{"formula": "Sc5Ga3", "sg": "I4/mcm, no. 140", "xc": "r2SCAN+rVV10", "atomic volume [Å³ per atom]": 20.6}
{"formula": "ZrFeSi", "sg": "Pnma, no. 62", "xc": "DFT-r2SCAN", "maximum on-site magnetic moment [μB]": 2.35, "saturation magnetization [T]": 0.51, "magnitude of the spin polarisation of the Fermi-level density of states [%]": 44, "energy of the lowest non-ferromagnetic order relative to the ferromagnetic state [meV per magnetic atom]": 26}